Calculated properties

| Formula | Symmetry | System | Theory | Remark | Relaxation volume of the defect with charge +1, electron chemical potential at the VBM [Å³] | Charge-state +1 relaxation volume, Fermi level pinned to the conduction band edge [Å³] |
|---|---|---|---|---|---|---|
| β-Si3N4 | P63/m | Tc on Si's site, in its lowest form at each charge | hybrid DFT (HSE06) | not checked against measurements | 6.6 | 8.8 |